Within DFT-r2SCAN, an In atom (neighbours O at 2.05, 2.11, 2.16, 2.18, 2.24 and 2.36 Å; nearest metal Zn at 2.98 Å; 4.3 Å from the defect) at interstitial H (charge 0; as H on metal; nearest metals Zn at 1.8 Å, Zn at 1.8 Å, Zn at 3.4 Å, Zn at 3.4 Å and Ga at 3.5 Å) in amorphous InGaZnO4 of low density (5.53 g/cm³) (remark: a learned potential made the glass; this form is never the stable one in HSE06) is found to have a s-like net spin within the atom's PAW radius of -0.001 electrons, a spin-up minus spin-down p occupancy of the atom's PAW sphere of 0.000 electrons and a d-orbital spin population in the atom's PAW sphere of 0.001 electrons.

An H atom (neighbours Ga at 1.60 Å (which has 3 O), Zn at 1.85 Å (3 O); nearest O at 2.64 and 2.65 Å) at an O vacancy holding two H (charge +1; as one H on metal and a hydroxyl; the missing O was bonded to 2 Ga and 2 Zn; nearest metals Zn at 1.7 Å, Ga at 1.9 Å, Ga at 2.3 Å, Zn at 2.5 Å and Ga at 3.4 Å) in amorphous multicomponent oxide with In, Ga and Zn cations in a mole ratio of 1:3:2 was studied in DFT-r2SCAN (remark: a learned potential made the glass; it may ionize in a larger cell; this form is never the stable one in HSE06), where its s-like net spin within the atom's PAW radius equals 0.011 electrons.

Within LAK on r2SCAN geometries, an In atom (neighbours O at 2.14, 2.14, 2.15, 2.16, 2.33 and 2.35 Å; nearest metal In at 3.17 Å; 2.94 Å from the defect) at interstitial H (charge 0; as H on metal; nearest metals Zn at 1.8 Å, Ga at 2.7 Å, Zn at 2.9 Å, In at 2.9 Å and In at 3.2 Å) in amorphous multicomponent oxide with In, Ga and Zn cations in a mole ratio of 1:1:2 (remark: a learned potential made the glass; the structure isn't a minimum in HSE06; this form is never the stable one in HSE06) is found to have a s-like net spin within the atom's PAW radius of -0.002 electrons, a spin-up minus spin-down p occupancy of the atom's PAW sphere of -0.002 electrons and a d-orbital spin population in the atom's PAW sphere of -0.001 electrons.

Within LAK on r2SCAN geometries, an In atom (neighbours O at 2.10, 2.13, 2.16, 2.26, 2.27 and 2.29 Å; nearest metal In at 3.13 Å; 4.31 Å from the defect) at an O vacancy (charge +1; the missing O was bonded to 1 In and 2 Ga; nearest metals Ga at 1.7 Å, In at 2.1 Å, Ga at 2.1 Å, Ga at 3.2 Å and In at 3.2 Å) in amorphous In-Ga oxide (In:Ga = 3:1) (remark: a learned potential made the glass; this form is never the stable one in HSE06) is found to have a s-like net spin within the atom's PAW radius of 0.003 electrons, a spin-up minus spin-down p occupancy of the atom's PAW sphere of 0.002 electrons and a d-orbital spin population in the atom's PAW sphere of 0.001 electrons.

An In atom (neighbours O at 2.05, 2.09, 2.12, 2.21 and 2.36 Å; nearest metal Ga at 3.34 Å; 2.26 Å from the defect) at an O vacancy (charge +1; the missing O was bonded to 3 In; nearest metals In at 1.9 Å, In at 2.2 Å, In at 2.3 Å, Ga at 3.0 Å and Zn at 3.1 Å) in amorphous multicomponent oxide with In, Ga and Zn cations in a mole ratio of 4:2:3 was studied in DFT-r2SCAN (remark: a learned potential made the glass; it may ionize in a larger cell; this form is never the stable one in HSE06), where its s-like net spin within the atom's PAW radius equals 0.011 electrons, its spin-up minus spin-down p occupancy of the atom's PAW sphere equals 0.010 electrons and its d-orbital spin population in the atom's PAW sphere equals 0.005 electrons.

A Zn atom (neighbours O at 1.95, 2.00, 2.05 and 2.29 Å; nearest metal Ga at 2.75 Å; 1.85 Å from the defect) at an O vacancy (charge +1; the missing O was bonded to 1 Ga and 3 Zn; nearest metals Ga at 1.8 Å, Zn at 1.9 Å, Zn at 2.1 Å, Zn at 2.6 Å and Ga at 3.1 Å) in amorphous In-Ga-Zn oxide (In:Ga:Zn = 1:3:6) was studied in LAK on r2SCAN geometries (remark: a learned potential made the glass; this form is never the stable one in HSE06), where its s-like net spin within the atom's PAW radius equals 0.052 electrons, its spin-up minus spin-down p occupancy of the atom's PAW sphere equals 0.046 electrons and its d-orbital spin population in the atom's PAW sphere equals 0.005 electrons.

Within HSE06 on r2SCAN geometries, an O atom (neighbours Ga at 1.83 Å (which has 3 O), In at 2.24 Å (6 O), In at 2.36 Å (7 O), In at 2.59 Å (6 O); 2.9 Å from the defect) at an O vacancy (charge +1; the missing O was bonded to 1 In and 2 Ga; nearest metals Ga at 1.7 Å, Ga at 1.7 Å, In at 2.6 Å, In at 3.6 Å and In at 3.9 Å) in amorphous ternary oxide containing indium and gallium in a mole ratio of 1 to 1 (remark: a learned potential made the glass; this form is never the stable one in HSE06) is found to have a s-like net spin within the atom's PAW radius of 0.006 electrons and a spin-up minus spin-down p occupancy of the atom's PAW sphere of 0.105 electrons.

An O atom (neighbours Ga at 1.82 Å (which has 4 O), Ga at 1.85 Å (3 O), Ga at 2.02 Å (5 O); 2.91 Å from the defect) at an O vacancy (charge +1; the missing O was bonded to 1 In and 2 Ga; nearest metals Ga at 1.7 Å, In at 2.2 Å, Ga at 2.7 Å, In at 3.4 Å and Ga at 3.4 Å) in amorphous In-Ga-Zn oxide (In:Ga:Zn = 1:4:1) was studied in DFT-r2SCAN (remark: a learned potential made the glass; this form is never the stable one in HSE06), where its s-like net spin within the atom's PAW radius equals 0.008 electrons and its spin-up minus spin-down p occupancy of the atom's PAW sphere equals 0.033 electrons.

Within HSE06 on r2SCAN geometries, an O atom (neighbours In at 2.14 Å (which has 6 O), In at 2.17 Å (4 O), Zn at 2.20 Å (5 O), In at 2.21 Å (6 O); 3.76 Å from the defect) at an O vacancy holding one H (charge 0; as H on metal; the missing O was bonded to 3 In and 1 Ga; nearest metals In at 2.0 Å, Ga at 2.1 Å, In at 2.2 Å, In at 2.3 Å and Zn at 3.2 Å) in amorphous In-Ga-Zn oxide (In:Ga:Zn = 3:1:2) (remark: a learned potential made the glass; it may ionize in a larger cell; this form is never the stable one in HSE06) is found to have a s-like net spin within the atom's PAW radius of 0.005 electrons and a spin-up minus spin-down p occupancy of the atom's PAW sphere of 0.049 electrons.

An O atom (neighbours Ga at 1.83 Å (which has 4 O), Ga at 1.87 Å (5 O), Ga at 2.21 Å (5 O); 2.31 Å from the defect) at interstitial H (charge 0; as unbonded H; nearest metals Ga at 2.4 Å, Ga at 2.4 Å, Ga at 2.5 Å, Ga at 2.7 Å and Ga at 3.0 Å) in am-Ga2O3 was studied in HSE06 on r2SCAN geometries (remark: a learned potential made the glass; this form is never the stable one in HSE06), where its s-like net spin within the atom's PAW radius equals 0.004 electrons and its spin-up minus spin-down p occupancy of the atom's PAW sphere equals 0.051 electrons.

A Ga atom (neighbours O at 1.79, 1.84, 1.87 and 1.87 Å; nearest metal Zn at 3.02 Å; 4.48 Å from the defect) at an O vacancy (charge +1; the missing O was bonded to 3 Ga; nearest metals Ga at 1.6 Å, Ga at 2.3 Å, Ga at 2.5 Å, Ga at 2.9 Å and Ga at 3.3 Å) in amorphous Ga-Zn oxide (Ga:Zn = 5:1) was studied in DFT-r2SCAN (remark: a learned potential made the glass; it may ionize in a larger cell; this form is never the stable one in HSE06), where its s-like net spin within the atom's PAW radius equals 0.005 electrons, its spin-up minus spin-down p occupancy of the atom's PAW sphere equals 0.003 electrons and its d-orbital spin population in the atom's PAW sphere equals 0.001 electrons.

A Zn atom (neighbours O at 1.93, 1.94, 1.94 and 2.13 Å; nearest metal Zn at 2.87 Å; 7.24 Å from the defect) at an O vacancy holding one H (charge 0; as H on metal; the missing O was bonded to 1 Ga and 2 Zn; nearest metals Zn at 1.8 Å, Zn at 2.1 Å, Zn at 2.7 Å, Zn at 2.8 Å and Ga at 2.8 Å) in amorphous Ga-Zn oxide (Ga:Zn = 1:5) was studied in LAK on r2SCAN geometries (remark: a learned potential made the glass; the structure isn't a minimum in HSE06; this form is never the stable one in HSE06), where its s-like net spin within the atom's PAW radius equals 0.001 electrons, its spin-up minus spin-down p occupancy of the atom's PAW sphere equals 0.003 electrons and its d-orbital spin population in the atom's PAW sphere equals 0.003 electrons.

An In atom (neighbours O at 2.04, 2.07, 2.14 and 2.14 Å; H at 2.43 Å; nearest metal Ga at 3.25 Å; 2.43 Å from the defect) at interstitial H (charge 0; as H on metal; nearest metals Ga at 1.9 Å, In at 2.4 Å, In at 2.5 Å, In at 2.6 Å and Ga at 2.9 Å) in amorphous multicomponent oxide with In, Ga and Zn cations in a mole ratio of 3:2:1 was studied in LAK on r2SCAN geometries (remark: a learned potential made the glass; this form is never the stable one in HSE06), where its s-like net spin within the atom's PAW radius equals -0.005 electrons, its spin-up minus spin-down p occupancy of the atom's PAW sphere equals -0.005 electrons and its d-orbital spin population in the atom's PAW sphere equals 0.002 electrons.

An O atom (neighbours Ga at 1.87 Å (which has 4 O), Ga at 1.91 Å (5 O), Ga at 1.92 Å (5 O); 2.34 Å from the defect) at interstitial H (charge 0; as H on metal; nearest metals Zn at 1.7 Å, Zn at 2.6 Å, Ga at 2.9 Å, Ga at 3.2 Å and Zn at 3.3 Å) in amorphous multicomponent oxide with In, Ga and Zn cations in a mole ratio of 1:2:1 was studied in HSE06 on r2SCAN geometries (remark: a learned potential made the glass; the structure isn't a minimum in HSE06; this form is never the stable one in HSE06), where its s-like net spin within the atom's PAW radius equals 0.003 electrons and its spin-up minus spin-down p occupancy of the atom's PAW sphere equals 0.040 electrons.

An In atom (neighbours O at 2.11, 2.16, 2.18, 2.20, 2.24 and 2.28 Å; nearest metal Ga at 2.95 Å; 4.35 Å from the defect) at an O vacancy (charge +1; the missing O was bonded to 3 Ga; nearest metals Ga at 1.8 Å, Ga at 2.3 Å, Ga at 2.7 Å, Ga at 2.9 Å and Ga at 3.0 Å) in amorphous In-Ga oxide (In:Ga = 1:2) was studied in LAK on r2SCAN geometries (remark: a learned potential made the glass; it may ionize in a larger cell; this form is never the stable one in HSE06), where its s-like net spin within the atom's PAW radius equals 0.003 electrons, its spin-up minus spin-down p occupancy of the atom's PAW sphere equals 0.000 electrons and its d-orbital spin population in the atom's PAW sphere equals 0.000 electrons.

An O atom (neighbours In at 2.08 Å (which has 5 O), In at 2.21 Å (6 O), In at 2.27 Å (4 O), In at 2.35 Å (6 O); 3.32 Å from the defect) at an O vacancy (charge +1; the missing O was bonded to 3 In; nearest metals In at 2.0 Å, In at 2.1 Å, In at 2.5 Å, In at 3.4 Å and In at 3.7 Å) in am-In2O3 was studied in DFT-r2SCAN (remark: a learned potential made the glass; this form is never the stable one in HSE06), where its s-like net spin within the atom's PAW radius equals 0.004 electrons and its spin-up minus spin-down p occupancy of the atom's PAW sphere equals 0.065 electrons.

An O atom (neighbours Ga at 1.86 Å (which has 4 O), Ga at 1.89 Å (5 O), In at 2.15 Å (4 O); 5.02 Å from the defect) at an O vacancy holding one H (charge 0; as H on metal; the missing O was bonded to 3 Ga; nearest metals Ga at 1.7 Å, Ga at 1.9 Å, Ga at 2.2 Å, In at 3.1 Å and Ga at 3.4 Å) in amorphous ternary oxide containing indium and gallium in a mole ratio of 1 to 5 was studied in DFT-r2SCAN (remark: a learned potential made the glass; this form is never the stable one in HSE06), where its s-like net spin within the atom's PAW radius equals 0.010 electrons and its spin-up minus spin-down p occupancy of the atom's PAW sphere equals 0.064 electrons.

A Zn atom (neighbours O at 1.93, 1.97 and 2.03 Å; nearest metal Zn at 2.78 Å; 1.8 Å from the defect) at an O vacancy (charge +1; the missing O was bonded to 4 Zn; nearest metals Zn at 1.8 Å, Zn at 2.2 Å, Zn at 2.2 Å, Zn at 2.5 Å and Zn at 3.3 Å) in amorphous ternary oxide containing gallium and zinc in a mole ratio of 1 to 2 was studied in HSE06 on r2SCAN geometries (remark: a learned potential made the glass; it may ionize in a larger cell; this form is never the stable one in HSE06), where its s-like net spin within the atom's PAW radius equals 0.047 electrons, its spin-up minus spin-down p occupancy of the atom's PAW sphere equals 0.025 electrons and its d-orbital spin population in the atom's PAW sphere equals 0.007 electrons.

Within HSE06 on r2SCAN geometries, an H atom (neighbours Zn at 1.79 Å (which has 4 O), Zn at 1.97 Å (4 O), In at 2.18 Å (5 O); nearest O at 2.37 and 2.52 Å) at interstitial H (charge 0; as H on metal; nearest metals Zn at 1.8 Å, Zn at 2.0 Å, In at 2.2 Å, Zn at 3.1 Å and Zn at 3.1 Å) in amorphous ternary oxide containing indium and zinc in a mole ratio of 1 to 2 (remark: a learned potential made the glass; the structure isn't a minimum in HSE06; this form is never the stable one in HSE06) is found to have a s-like net spin within the atom's PAW radius of 0.195 electrons.

An In atom (neighbours O at 2.07, 2.15, 2.18, 2.19 and 2.27 Å; nearest metal In at 3.15 Å; 2.11 Å from the defect) at an O vacancy (charge +1; the missing O was bonded to 2 In and 1 Ga; nearest metals In at 2.0 Å, In at 2.1 Å, Ga at 2.8 Å, Zn at 3.7 Å and Ga at 3.8 Å) in amorphous multicomponent oxide with In, Ga and Zn cations in a mole ratio of 2:1:1 was studied in LAK on r2SCAN geometries (remark: a learned potential made the glass; this form is never the stable one in HSE06), where its s-like net spin within the atom's PAW radius equals 0.017 electrons, its spin-up minus spin-down p occupancy of the atom's PAW sphere equals 0.018 electrons and its d-orbital spin population in the atom's PAW sphere equals 0.007 electrons.

Within HSE06 on r2SCAN geometries, a Zn atom (neighbours O at 1.93, 1.97 and 2.03 Å; nearest metal Ga at 2.77 Å; 1.91 Å from the defect) at an O vacancy (charge +1; the missing O was bonded to 2 Ga and 2 Zn; nearest metals Ga at 1.9 Å, Zn at 1.9 Å, Zn at 2.5 Å, Zn at 3.0 Å and Ga at 3.1 Å) in amorphous ternary oxide containing gallium and zinc in a mole ratio of 1 to 1 (remark: a learned potential made the glass; this form is never the stable one in HSE06) is found to have a s-like net spin within the atom's PAW radius of 0.029 electrons, a spin-up minus spin-down p occupancy of the atom's PAW sphere of 0.026 electrons and a d-orbital spin population in the atom's PAW sphere of 0.007 electrons.

A Ga atom (neighbours O at 1.85, 1.88, 1.91 and 1.97 Å; nearest metal Ga at 3.08 Å; 3.93 Å from the defect) at an O vacancy (charge +1; the missing O was bonded to 3 Ga; nearest metals Ga at 1.6 Å, Ga at 1.8 Å, Ga at 1.9 Å, Ga at 3.3 Å and Zn at 3.5 Å) in amorphous Ga-Zn oxide (Ga:Zn = 2:1) was studied in DFT-r2SCAN (remark: a learned potential made the glass; it may ionize in a larger cell; this form is never the stable one in HSE06), where its s-like net spin within the atom's PAW radius equals 0.012 electrons, its spin-up minus spin-down p occupancy of the atom's PAW sphere equals 0.006 electrons and its d-orbital spin population in the atom's PAW sphere equals 0.000 electrons.

Within DFT-r2SCAN, a Zn atom (neighbours O at 1.95, 1.97, 1.97 and 2.21 Å; H at 1.83 Å; nearest metal Zn at 2.83 Å; 1.83 Å from the defect) at interstitial H (charge 0; as H on metal; nearest metals Zn at 1.8 Å, Zn at 1.8 Å, In at 2.9 Å, In at 3.0 Å and Zn at 3.2 Å) in amorphous In-Zn oxide (In:Zn = 1:1) (remark: a learned potential made the glass; the structure isn't a minimum in HSE06; this form is never the stable one in HSE06) is found to have a s-like net spin within the atom's PAW radius of -0.009 electrons, a spin-up minus spin-down p occupancy of the atom's PAW sphere of 0.005 electrons and a d-orbital spin population in the atom's PAW sphere of 0.053 electrons.

Within DFT-r2SCAN, an O atom (neighbours Ga at 1.87 Å (which has 4 O), Zn at 2.10 Å (4 O), In at 2.26 Å (5 O), In at 2.30 Å (4 O); 2.08 Å from the defect) at an O vacancy (charge +1; the missing O was bonded to 2 In and 1 Ga; nearest metals In at 1.7 Å, In at 2.1 Å, Ga at 2.1 Å, Ga at 3.2 Å and Zn at 3.4 Å) in amorphous multicomponent oxide with In, Ga and Zn cations in a mole ratio of 2:1:2 (remark: a learned potential made the glass; it may ionize in a larger cell; this form is never the stable one in HSE06) is found to have a s-like net spin within the atom's PAW radius of 0.007 electrons and a spin-up minus spin-down p occupancy of the atom's PAW sphere of 0.054 electrons.